Within HSE06, a (001)-oriented surface of YZr4N4 (I4/m, #87) (6.8 Å film) is found to have a work function Φ of 2.20 eV.